{"formula": "cubic NNi₂W₃", "sg": "P4₁32", "case": "r2SCAN structure", "xc": "PBEsol", "vF (Fermi-surface average) [×10⁵ m/s]": 1.83}
{"formula": "CaPd2Al3", "sg": "P6/mmm", "case": "r2SCAN structure", "xc": "r²SCAN", "vF (Fermi-surface average) [×10⁵ m/s]": 6.52}
{"formula": "orthorhombic AgCa₂Si₃", "sg": "Fmmm", "case": "r2SCAN structure, axes a < b < c", "xc": "r²SCAN", "vF (Fermi-surface average) [×10⁵ m/s]": 5.09}
{"formula": "fcc H₂Y", "case": "r2SCAN structure", "xc": "LAK", "vF (Fermi-surface average) [×10⁵ m/s]": 7.09}
{"formula": "tetragonal Hf₂Ni₂Sn", "sg": "P4/mbm", "case": "r2SCAN structure", "xc": "r2SCAN + spin-orbit coupling", "vF (Fermi-surface average) [×10⁵ m/s]": 5.21}
{"formula": "hexagonal La₅PPb₃", "sg": "P6₃/mcm", "case": "r2SCAN structure", "xc": "HSE06", "remark": "its Fermi surface is small, so slight doping could change this greatly; this method found a gap on its coarse mesh, which may be false", "vF (Fermi-surface average) [×10⁵ m/s]": 2.37}
{"formula": "cubic CaO₄Pd₃", "sg": "Pm3̄n", "case": "r2SCAN structure", "xc": "r²SCAN", "remark": "it has a gap, or nearly one, in some functional, so may be no metal", "vF (Fermi-surface average) [×10⁵ m/s]": 2.15}
{"formula": "hexagonal CuS", "case": "r2SCAN structure", "xc": "HSE06", "vF (Fermi-surface average) [×10⁵ m/s]": 6.29}